Relaxed structures from a DFT study of Me-amd adsorbed on Ru(10-15) precovered with 23.6 B per nm²

They can include metastable forms and reference structures, such as a clean host or a free molecule. Learned potentials proposed many of the starting structures, and made any amorphous part.

A slab (B32C4H9N2Ru80), relaxed in rev-vdW-DF2 with the first 40 atoms held:
127
Lattice="12.5651 0 0 -1.1695 10.7792 0 0 0 27.5" pbc="T T F"
Ru 6.883 0.747 6
Ru 6.591 3.442 6
Ru 6.299 6.136 6
Ru 6.006 8.831 6
Ru 0.308 0.034 6.134
Ru 0.016 2.728 6.134
Ru -0.276 5.423 6.134
Ru -0.569 8.118 6.134
Ru 4.544 1.856 6.803
Ru 4.252 4.551 6.803
Ru 3.96 7.246 6.803
Ru 3.667 9.941 6.803
Ru 10.535 1.143 6.937
Ru 10.242 3.838 6.937
Ru 9.95 6.533 6.937
Ru 9.657 9.227 6.937
Ru 2.498 0.271 7.607
Ru 2.205 2.966 7.607
Ru 1.913 5.661 7.607
Ru 1.621 8.355 7.607
Ru 8.196 2.252 7.741
Ru 7.903 4.947 7.741
Ru 7.611 7.642 7.741
Ru 7.318 10.337 7.741
Ru 0.159 1.381 8.41
Ru -0.134 4.075 8.41
Ru -0.426 6.77 8.41
Ru -0.718 9.465 8.41
Ru 6.149 0.667 8.544
Ru 5.857 3.362 8.544
Ru 5.564 6.057 8.544
Ru 5.272 8.752 8.544
Ru 10.385 2.49 9.214
Ru 10.092 5.185 9.214
Ru 9.8 7.88 9.214
Ru 9.508 10.574 9.214
Ru 3.81 1.777 9.348
Ru 3.518 4.471 9.348
Ru 3.225 7.166 9.348
Ru 2.933 9.861 9.348
Ru 8.287 0.956 9.999
Ru 8.053 3.612 10.02
Ru 7.447 8.959 10.007
Ru 1.769 0.165 10.097
Ru 1.441 2.935 10.069
Ru 1.179 5.536 10.115
Ru 7.779 6.329 10.085
Ru 0.876 8.303 10.098
Ru 5.954 1.965 10.848
Ru 5.748 4.69 10.79
Ru 5.387 7.368 10.838
Ru 5.106 10.095 10.765
Ru 11.721 3.963 10.948
Ru 11.418 6.719 10.922
Ru 11.055 9.383 10.922
Ru 11.911 1.286 10.96
Ru 3.93 0.374 11.617
Ru 3.604 3.071 11.588
Ru 3.354 5.853 11.603
Ru 3.042 8.549 11.582
Ru 8.651 10.547 11.635
Ru 9.667 2.431 11.707
Ru 9.38 5.086 11.739
Ru 9.189 7.835 11.816
Ru 1.573 1.5 12.255
Ru 1.102 6.935 12.282
Ru 0.657 9.588 12.446
B 11.965 5.448 12.534
B 5.245 5.707 12.541
Ru 6.755 8.894 12.549
Ru 7.434 3.479 12.623
B 5.345 3.601 12.616
Ru 1.322 4.238 12.749
B 4.764 9.451 12.823
Ru 7.412 0.721 12.894
Ru 7.265 6.235 12.907
B 10.309 1.174 13.402
B 8.616 9.51 13.44
Ru 10.626 10.385 13.356
B 2.731 2.642 13.557
B 2.893 0.714 13.704
B 8.723 2.041 13.738
Ru 12.202 2.285 13.748
B 2.538 6.154 13.723
Ru 4.503 7.321 13.687
Ru 11.63 7.608 13.716
Ru 4.837 1.824 13.834
B 8.18 7.928 13.851
Ru 3.935 4.566 14.018
B 9.585 6.814 13.994
Ru 3.002 9.753 14.028
Ru 10.793 4.735 14.134
B 9.755 8.486 14.14
B 4.784 10.694 14.091
B 0.989 0.543 14.182
B 8.87 3.701 14.225
B 10.192 2.639 14.27
B 8.792 5.36 14.284
B 0.171 5.672 14.256
B 5.741 5.656 14.328
B 5.883 3.755 14.436
B 7.275 4.68 14.439
B 2.582 7.723 14.484
B -0.412 9.54 14.478
B 1.11 6.95 14.574
B 1.062 8.645 14.561
B 6.653 1.286 14.834
B 1.565 3.121 14.816
B 0.228 4.045 14.759
B 1.062 10.314 14.775
B 3.175 2.865 15.229
B 4.755 3.044 15.641
H 7.308 10.734 15.799
N 7.155 1.523 16.204
C 8.323 0.7 16.587
H 9.239 1.307 16.664
N 5.457 2.981 16.961
C 6.607 2.325 17.157
H 8.136 0.177 17.534
H 3.828 4.008 17.737
C 4.851 3.768 18.045
H 5.396 4.712 18.199
H 8.408 2.447 18.319
C 7.322 2.465 18.468
H 4.818 3.202 18.986
H 7.064 3.406 18.961
H 7.068 1.64 19.155

A slab (B32C4H9N2Ru80), relaxed in rev-vdW-DF2 with the first 40 atoms held:
127
Lattice="12.5651 0 0 -1.1695 10.7792 0 0 0 27.5" pbc="T T F"
Ru 6.883 0.747 6
Ru 6.591 3.442 6
Ru 6.299 6.136 6
Ru 6.006 8.831 6
Ru 0.308 0.034 6.134
Ru 0.016 2.728 6.134
Ru -0.276 5.423 6.134
Ru -0.569 8.118 6.134
Ru 4.544 1.856 6.803
Ru 4.252 4.551 6.803
Ru 3.96 7.246 6.803
Ru 3.667 9.941 6.803
Ru 10.535 1.143 6.937
Ru 10.242 3.838 6.937
Ru 9.95 6.533 6.937
Ru 9.657 9.227 6.937
Ru 2.498 0.271 7.607
Ru 2.205 2.966 7.607
Ru 1.913 5.661 7.607
Ru 1.621 8.355 7.607
Ru 8.196 2.252 7.741
Ru 7.903 4.947 7.741
Ru 7.611 7.642 7.741
Ru 7.318 10.337 7.741
Ru 0.159 1.381 8.41
Ru -0.134 4.075 8.41
Ru -0.426 6.77 8.41
Ru -0.718 9.465 8.41
Ru 6.149 0.667 8.544
Ru 5.857 3.362 8.544
Ru 5.564 6.057 8.544
Ru 5.272 8.752 8.544
Ru 10.385 2.49 9.214
Ru 10.092 5.185 9.214
Ru 9.8 7.88 9.214
Ru 9.508 10.574 9.214
Ru 3.81 1.777 9.348
Ru 3.518 4.471 9.348
Ru 3.225 7.166 9.348
Ru 2.933 9.861 9.348
Ru 8.319 0.931 9.993
Ru 7.456 8.969 9.976
Ru 1.765 0.177 10.123
Ru 1.433 2.921 10.102
Ru 8.038 3.605 10.06
Ru 1.169 5.546 10.095
Ru 7.765 6.302 10.072
Ru 0.876 8.28 10.105
Ru 5.965 1.99 10.838
Ru 5.764 4.69 10.808
Ru 5.392 7.389 10.832
Ru 5.088 10.1 10.772
Ru 11.935 1.283 10.949
Ru 11.381 6.705 10.902
Ru 11.72 3.966 10.989
Ru 11.091 9.356 10.96
Ru 3.385 5.856 11.541
Ru 3.914 0.411 11.592
Ru 3.585 3.036 11.607
Ru 3.043 8.579 11.613
Ru 8.741 10.51 11.6
Ru 9.659 2.408 11.72
Ru 9.352 5.067 11.754
Ru 9.109 7.817 11.763
Ru 1.511 1.456 12.395
Ru 1.08 6.929 12.385
Ru 0.773 9.603 12.411
Ru 6.75 8.931 12.484
Ru 7.735 0.725 12.573
Ru 1.348 4.243 12.592
B 11.926 5.462 12.578
B 5.263 5.688 12.59
B 5.23 3.781 12.652
Ru 7.312 3.444 12.78
B 4.789 9.528 12.888
Ru 7.261 6.284 12.974
Ru 11.837 2.579 13.357
Ru 11.313 7.743 13.36
Ru 10.677 10.518 13.447
B 5.881 0.402 13.549
B 9.979 1.097 13.541
B 2.697 6.277 13.487
B 2.623 2.708 13.645
Ru 4.509 7.408 13.61
B 8.486 9.89 13.598
B 8.076 8.161 13.841
B 2.339 7.952 13.917
B 2.819 0.829 13.988
Ru 4.71 2.093 13.955
B 9.375 7 14.035
Ru 3.008 9.991 14.009
B 1.169 0.236 14.121
Ru 3.908 4.71 14.077
B 9.634 8.707 14.098
B 6.844 1.687 14.243
Ru 10.631 4.904 14.155
B 8.439 2.047 14.27
B 9.988 2.724 14.259
B -0.087 6.059 14.309
B 8.716 3.842 14.385
B 5.696 5.811 14.375
B -0.084 9.291 14.424
B 0.133 4.295 14.513
B 8.682 5.52 14.458
B 0.608 7.551 14.482
B 7.177 4.767 14.566
B 1.593 3.616 14.732
B 3.05 3.061 15.333
B 5.728 4.267 15.274
B 1.55 8.74 15.303
B 1.122 10.45 15.3
B 4.533 3.379 15.806
H 2.23 6.52 16.559
H 1.082 1.63 16.704
N 1.765 8.536 16.783
N 1.072 10.677 16.793
C 1.694 1.09 17.437
C 2.239 7.277 17.353
C 1.478 9.618 17.509
H 3.271 7.372 17.724
H 2.491 1.77 17.777
H 1.583 6.933 18.165
H 1.053 0.813 18.287
C 1.585 9.655 18.996
H 1.938 10.637 19.333
H 2.277 8.887 19.359
H 0.602 9.474 19.461

A slab (B32C4H9N2Ru80), relaxed in rev-vdW-DF2 with the first 40 atoms held:
127
Lattice="12.5651 0 0 -1.1695 10.7792 0 0 0 27.5" pbc="T T F"
Ru 6.883 0.747 6
Ru 6.591 3.442 6
Ru 6.299 6.136 6
Ru 6.006 8.831 6
Ru 0.308 0.034 6.134
Ru 0.016 2.728 6.134
Ru -0.276 5.423 6.134
Ru -0.569 8.118 6.134
Ru 4.544 1.856 6.803
Ru 4.252 4.551 6.803
Ru 3.96 7.246 6.803
Ru 3.667 9.941 6.803
Ru 10.535 1.143 6.937
Ru 10.242 3.838 6.937
Ru 9.95 6.533 6.937
Ru 9.657 9.227 6.937
Ru 2.498 0.271 7.607
Ru 2.205 2.966 7.607
Ru 1.913 5.661 7.607
Ru 1.621 8.355 7.607
Ru 8.196 2.252 7.741
Ru 7.903 4.947 7.741
Ru 7.611 7.642 7.741
Ru 7.318 10.337 7.741
Ru 0.159 1.381 8.41
Ru -0.134 4.075 8.41
Ru -0.426 6.77 8.41
Ru -0.718 9.465 8.41
Ru 6.149 0.667 8.544
Ru 5.857 3.362 8.544
Ru 5.564 6.057 8.544
Ru 5.272 8.752 8.544
Ru 10.385 2.49 9.214
Ru 10.092 5.185 9.214
Ru 9.8 7.88 9.214
Ru 9.508 10.574 9.214
Ru 3.81 1.777 9.348
Ru 3.518 4.471 9.348
Ru 3.225 7.166 9.348
Ru 2.933 9.861 9.348
Ru 8.305 0.943 9.975
Ru 8.046 3.614 10.028
Ru 7.451 8.957 10.01
Ru 1.755 0.158 10.082
Ru 1.436 2.932 10.067
Ru 1.177 5.533 10.112
Ru 7.781 6.322 10.09
Ru 0.859 8.299 10.084
Ru 5.755 4.704 10.782
Ru 5.392 7.37 10.847
Ru 5.099 10.096 10.825
Ru 5.966 1.984 10.851
Ru 11.727 3.967 10.942
Ru 11.415 6.711 10.924
Ru 11.077 9.379 10.921
Ru 11.914 1.29 10.961
Ru 3.932 0.38 11.632
Ru 3.587 3.089 11.551
Ru 3.358 5.837 11.619
Ru 3.005 8.519 11.557
Ru 8.682 10.536 11.627
Ru 9.646 2.411 11.707
Ru 9.379 5.079 11.751
Ru 9.189 7.828 11.813
Ru 1.574 1.488 12.247
Ru 1.101 6.92 12.279
Ru 0.698 9.581 12.442
B 11.956 5.438 12.539
B 5.334 3.716 12.605
B 5.261 5.696 12.564
Ru 6.804 8.902 12.57
Ru 7.66 0.777 12.722
Ru 7.424 3.485 12.674
Ru 1.319 4.229 12.736
B 4.738 9.074 12.762
Ru 7.278 6.231 12.936
B 5.763 0.04 12.983
B 10.286 1.179 13.434
Ru 10.644 10.405 13.364
B 2.74 2.645 13.522
B 8.659 9.522 13.456
B 2.921 0.764 13.727
Ru 4.901 1.887 13.7
B 2.549 6.181 13.74
Ru 11.661 7.626 13.723
B 8.759 2.079 13.813
Ru 12.222 2.3 13.766
Ru 4.471 7.258 13.782
B 8.224 7.927 13.851
Ru 3.921 4.539 14.022
B 9.627 6.822 14.021
Ru 3.026 9.755 13.992
B 1.01 0.557 14.187
Ru 10.804 4.75 14.16
B 9.793 8.495 14.152
B 10.235 2.677 14.296
B 8.874 3.717 14.292
B 8.801 5.376 14.289
B 0.182 5.688 14.257
B 5.746 5.643 14.363
B 6.525 0.913 14.535
B 7.28 4.682 14.477
B 1.101 8.673 14.548
B -0.377 9.565 14.476
B 5.862 3.793 14.596
B 1.119 6.974 14.565
B 2.607 7.742 14.588
B 1.607 3.137 14.796
B 0.27 4.066 14.766
B 1.101 10.343 14.771
B 3.224 2.785 15.187
H 6.722 9.804 15.354
B 4.816 2.832 15.644
N 6.872 0.741 15.961
C 6.691 10.456 16.233
H 8.871 0.091 16.387
N 5.424 2.361 16.936
C 6.396 1.452 17.028
H 6.391 9.848 17.097
H 3.942 3.488 17.854
C 4.868 2.983 18.148
H 8.085 0.993 18.275
C 7.01 1.182 18.372
H 5.557 3.735 18.562
H 6.56 0.293 18.844
H 4.633 2.235 18.917
H 6.875 2.03 19.049

A slab (B32C4H9N2Ru80), relaxed in rev-vdW-DF2 with the first 40 atoms held:
127
Lattice="12.5651 0 0 -1.1695 10.7792 0 0 0 27.5" pbc="T T F"
Ru 6.883 0.747 6
Ru 6.591 3.442 6
Ru 6.299 6.136 6
Ru 6.006 8.831 6
Ru 0.308 0.034 6.134
Ru 0.016 2.728 6.134
Ru -0.276 5.423 6.134
Ru -0.569 8.118 6.134
Ru 4.544 1.856 6.803
Ru 4.252 4.551 6.803
Ru 3.96 7.246 6.803
Ru 3.667 9.941 6.803
Ru 10.535 1.143 6.937
Ru 10.242 3.838 6.937
Ru 9.95 6.533 6.937
Ru 9.657 9.227 6.937
Ru 2.498 0.271 7.607
Ru 2.205 2.966 7.607
Ru 1.913 5.661 7.607
Ru 1.621 8.355 7.607
Ru 8.196 2.252 7.741
Ru 7.903 4.947 7.741
Ru 7.611 7.642 7.741
Ru 7.318 10.337 7.741
Ru 0.159 1.381 8.41
Ru -0.134 4.075 8.41
Ru -0.426 6.77 8.41
Ru -0.718 9.465 8.41
Ru 6.149 0.667 8.544
Ru 5.857 3.362 8.544
Ru 5.564 6.057 8.544
Ru 5.272 8.752 8.544
Ru 10.385 2.49 9.214
Ru 10.092 5.185 9.214
Ru 9.8 7.88 9.214
Ru 9.508 10.574 9.214
Ru 3.81 1.777 9.348
Ru 3.518 4.471 9.348
Ru 3.225 7.166 9.348
Ru 2.933 9.861 9.348
Ru 8.322 0.924 9.977
Ru 8.034 3.615 10.049
Ru 7.456 8.957 10.002
Ru 1.748 0.2 10.103
Ru 1.429 2.91 10.098
Ru 1.172 5.537 10.102
Ru 7.767 6.314 10.082
Ru 0.874 8.297 10.075
Ru 5.957 1.99 10.848
Ru 5.762 4.7 10.801
Ru 5.086 10.098 10.829
Ru 11.953 1.289 10.943
Ru 11.391 6.703 10.916
Ru 5.398 7.376 10.857
Ru 11.085 9.358 10.942
Ru 11.696 3.955 10.988
Ru 3.894 0.394 11.614
Ru 3.562 3.071 11.591
Ru 3.33 5.87 11.58
Ru 3.016 8.531 11.55
Ru 8.76 10.5 11.62
Ru 9.651 2.408 11.697
Ru 9.357 5.07 11.764
Ru 9.175 7.813 11.809
Ru 1.074 6.936 12.241
Ru 0.722 9.557 12.315
Ru 1.513 1.45 12.431
Ru 7.745 0.747 12.514
B 5.26 3.748 12.624
Ru 1.285 4.292 12.558
B 11.833 5.466 12.585
B 5.22 5.693 12.587
Ru 6.794 8.921 12.557
Ru 7.333 3.437 12.76
B 4.773 9.32 12.892
Ru 7.239 6.241 12.995
B 5.781 0.308 13.205
Ru 11.81 2.418 13.369
Ru 10.812 10.486 13.383
B 9.931 1.065 13.473
B 8.651 9.701 13.54
B 2.575 2.862 13.55
Ru 4.378 7.341 13.681
Ru 11.608 7.666 13.658
Ru 4.66 1.98 13.848
B 2.387 6.164 13.772
B 8.197 8.043 13.849
B 2.824 0.689 13.902
Ru 2.929 9.816 13.937
Ru 3.844 4.617 14.007
B 9.519 6.872 14.015
B 6.733 1.589 14.146
B 9.787 8.564 14.057
B 9.922 2.659 14.201
Ru 10.636 4.776 14.191
B 0.198 5.578 14.216
B 8.352 1.972 14.262
B 8.678 5.413 14.376
B 5.651 5.754 14.356
B 2.439 7.819 14.393
B 0.892 8.749 14.434
B 1.059 0.755 14.494
B 8.644 3.728 14.491
B 0.191 3.882 14.519
B 0.975 7.011 14.544
B 7.126 4.701 14.567
B 1.174 2.48 14.824
B -0.529 9.781 15.036
B 2.907 2.853 15.227
B 5.615 4.203 15.235
B 1.139 10.368 15.208
B 4.375 3.309 15.706
N -0.865 9.683 16.519
H 9.635 9.995 16.473
H 4.394 0.326 16.688
N 1.274 10.394 16.716
H 10.123 8.316 16.817
C 10.366 9.373 17.013
C 0.155 9.999 17.333
C 2.502 10.743 17.428
H 2.935 9.866 17.935
H 10.271 9.577 18.085
H 3.497 0.769 18.157
C 0.051 9.92 18.822
H -0.445 8.99 19.129
H -0.538 10.764 19.213
H 1.041 9.956 19.286

A slab (B32C4H9N2Ru80), relaxed in rev-vdW-DF2 with the first 40 atoms held:
127
Lattice="12.5651 0 0 -1.1695 10.7792 0 0 0 27.5" pbc="T T F"
Ru 6.883 0.747 6
Ru 6.591 3.442 6
Ru 6.299 6.136 6
Ru 6.006 8.831 6
Ru 0.308 0.034 6.134
Ru 0.016 2.728 6.134
Ru -0.276 5.423 6.134
Ru -0.569 8.118 6.134
Ru 4.544 1.856 6.803
Ru 4.252 4.551 6.803
Ru 3.96 7.246 6.803
Ru 3.667 9.941 6.803
Ru 10.535 1.143 6.937
Ru 10.242 3.838 6.937
Ru 9.95 6.533 6.937
Ru 9.657 9.227 6.937
Ru 2.498 0.271 7.607
Ru 2.205 2.966 7.607
Ru 1.913 5.661 7.607
Ru 1.621 8.355 7.607
Ru 8.196 2.252 7.741
Ru 7.903 4.947 7.741
Ru 7.611 7.642 7.741
Ru 7.318 10.337 7.741
Ru 0.159 1.381 8.41
Ru -0.134 4.075 8.41
Ru -0.426 6.77 8.41
Ru -0.718 9.465 8.41
Ru 6.149 0.667 8.544
Ru 5.857 3.362 8.544
Ru 5.564 6.057 8.544
Ru 5.272 8.752 8.544
Ru 10.385 2.49 9.214
Ru 10.092 5.185 9.214
Ru 9.8 7.88 9.214
Ru 9.508 10.574 9.214
Ru 3.81 1.777 9.348
Ru 3.518 4.471 9.348
Ru 3.225 7.166 9.348
Ru 2.933 9.861 9.348
Ru 8.309 0.932 9.99
Ru 7.458 8.947 9.987
Ru 1.779 0.174 10.11
Ru 1.434 2.933 10.076
Ru 8.037 3.614 10.054
Ru 1.173 5.531 10.098
Ru 7.784 6.313 10.091
Ru 0.879 8.315 10.083
Ru 5.955 1.979 10.844
Ru 5.765 4.693 10.802
Ru 5.379 7.371 10.844
Ru 5.101 10.088 10.778
Ru 11.925 1.281 10.927
Ru 11.395 6.711 10.923
Ru 11.091 9.37 10.925
Ru 11.724 3.942 10.984
Ru 3.947 0.397 11.641
Ru 3.568 3.058 11.584
Ru 3.341 5.862 11.583
Ru 3.032 8.558 11.605
Ru 8.733 10.511 11.594
Ru 9.649 2.408 11.699
Ru 9.365 5.063 11.774
Ru 9.193 7.817 11.813
Ru 1.072 6.939 12.238
Ru 1.517 1.504 12.333
Ru 0.708 9.593 12.44
B 11.859 5.418 12.549
Ru 6.779 8.876 12.516
Ru 7.716 0.703 12.558
B 5.237 3.773 12.631
B 5.234 5.667 12.59
Ru 1.316 4.257 12.703
Ru 7.322 3.429 12.769
Ru 7.247 6.244 12.949
B 4.817 9.527 12.876
Ru 11.834 2.487 13.361
Ru 10.63 10.539 13.393
B 5.869 0.374 13.536
B 9.978 1.131 13.491
B 8.59 9.637 13.494
B 2.686 2.71 13.598
Ru 4.525 7.402 13.569
B 2.395 6.098 13.737
Ru 11.588 7.623 13.67
B 2.844 0.726 13.776
B 8.192 8 13.841
Ru 4.728 2.067 13.866
B 2.482 7.811 14.043
B 1.116 0.422 14.094
Ru 3.927 4.696 14.097
B 9.572 6.908 14.087
B 9.764 8.59 14.108
Ru 3.002 9.889 14.105
B 6.849 1.666 14.226
B 8.453 2.007 14.247
Ru 10.676 4.825 14.203
B 0.16 5.687 14.195
B 9.998 2.692 14.284
B 8.726 3.8 14.378
B 8.711 5.48 14.376
B 5.706 5.792 14.367
B 1.073 7.011 14.534
B 1.07 8.713 14.528
B -0.387 9.56 14.454
B 0.109 4.002 14.621
B 7.198 4.752 14.553
B 1.546 3.281 14.78
B 1.112 10.395 15.153
B 3.107 2.908 15.298
B 5.747 4.281 15.286
H 5.518 9.396 15.678
B 4.572 3.328 15.754
N 3.575 10.035 16.12
C 4.963 9.81 16.528
N 1.426 10.721 16.577
H 5.452 10.754 16.826
H 0.684 0.71 16.878
C 2.694 10.488 16.997
H 5.031 9.085 17.355
C 1.572 0.47 17.476
H 1.908 1.394 17.968
H 0.112 10.512 18.243
C 4.214 0.026 18.419
H 4.259 1.121 18.545
H 4.013 10.391 18.707
H 2.279 10.424 19.108

A slab (B32Ru80), relaxed in rev-vdW-DF2 with the first 40 atoms held:
112
Lattice="12.5651 0 0 -1.1695 10.7792 0 0 0 27.5" pbc="T T F"
Ru 6.883 0.747 6
Ru 6.591 3.442 6
Ru 6.299 6.136 6
Ru 6.006 8.831 6
Ru 0.308 0.034 6.134
Ru 0.016 2.728 6.134
Ru -0.276 5.423 6.134
Ru -0.569 8.118 6.134
Ru 4.544 1.856 6.803
Ru 4.252 4.551 6.803
Ru 3.96 7.246 6.803
Ru 3.667 9.941 6.803
Ru 10.535 1.143 6.937
Ru 10.242 3.838 6.937
Ru 9.95 6.533 6.937
Ru 9.657 9.227 6.937
Ru 2.498 0.271 7.607
Ru 2.205 2.966 7.607
Ru 1.913 5.661 7.607
Ru 1.621 8.355 7.607
Ru 8.196 2.252 7.741
Ru 7.903 4.947 7.741
Ru 7.611 7.642 7.741
Ru 7.318 10.337 7.741
Ru 0.159 1.381 8.41
Ru -0.134 4.075 8.41
Ru -0.426 6.77 8.41
Ru -0.718 9.465 8.41
Ru 6.149 0.667 8.544
Ru 5.857 3.362 8.544
Ru 5.564 6.057 8.544
Ru 5.272 8.752 8.544
Ru 10.385 2.49 9.214
Ru 10.092 5.185 9.214
Ru 9.8 7.88 9.214
Ru 9.508 10.574 9.214
Ru 3.81 1.777 9.348
Ru 3.518 4.471 9.348
Ru 3.225 7.166 9.348
Ru 2.933 9.861 9.348
Ru 8.309 0.935 10.003
Ru 7.46 8.968 9.969
Ru 1.769 0.176 10.126
Ru 1.434 2.931 10.091
Ru 8.042 3.606 10.06
Ru 1.172 5.554 10.103
Ru 7.77 6.306 10.076
Ru 0.885 8.287 10.123
Ru 5.963 1.985 10.849
Ru 5.771 4.689 10.806
Ru 5.392 7.379 10.823
Ru 5.089 10.1 10.771
Ru 11.924 1.284 10.931
Ru 11.386 6.711 10.9
Ru 11.723 3.962 10.996
Ru 11.086 9.361 10.963
Ru 3.402 5.859 11.544
Ru 3.93 0.409 11.589
Ru 3.584 3.035 11.591
Ru 3.043 8.577 11.611
Ru 8.726 10.527 11.604
Ru 9.66 2.41 11.719
Ru 9.361 5.067 11.755
Ru 9.123 7.822 11.773
Ru 1.512 1.5 12.351
Ru 1.091 6.93 12.407
Ru 0.758 9.614 12.417
Ru 6.75 8.891 12.464
Ru 7.682 0.688 12.61
B 5.258 3.737 12.64
Ru 1.359 4.252 12.614
B 11.921 5.469 12.569
B 5.273 5.649 12.598
Ru 7.341 3.439 12.779
B 4.873 9.656 12.924
Ru 7.267 6.264 12.976
Ru 11.867 2.547 13.371
Ru 11.327 7.709 13.371
B 10.015 1.125 13.527
B 2.7 6.217 13.486
B 8.482 9.783 13.546
Ru 10.627 10.494 13.468
B 2.671 2.706 13.615
Ru 4.548 7.407 13.583
B 2.857 0.815 13.836
B 8.077 8.101 13.844
B 5.984 0.339 13.911
Ru 4.739 2.053 13.894
B 2.415 7.896 13.883
Ru 3.086 9.941 14.021
B 1.082 0.356 14.104
Ru 3.945 4.693 14.083
B 9.4 6.966 14.065
B 9.632 8.661 14.13
Ru 10.654 4.875 14.154
B 6.911 1.698 14.31
B 8.498 2.049 14.256
B 10.031 2.724 14.278
B -0.052 5.99 14.31
B 8.743 3.823 14.388
B 5.717 5.785 14.376
B -0.202 9.336 14.366
B 0.156 4.234 14.531
B 8.703 5.493 14.46
B 7.199 4.748 14.575
B 0.601 7.461 14.582
B 1.594 3.499 14.734
B 1.141 10.372 14.918
B 1.448 8.803 15.011
B 3.084 2.979 15.314
B 5.75 4.266 15.291
B 4.564 3.329 15.765
